DFT results

MACE-MPA-0+D3(BJ) (machine-learned potential) gives Y$_2$SnTiO$_6$ (No. 155) an enthalpy of formation of -2.86 eV/atom.

MACE-MPA-0 (machine-learned potential) gives In$_2$GaSb$_2$P (No. 44) a Debye temperature from elastic constants of 215.9 K.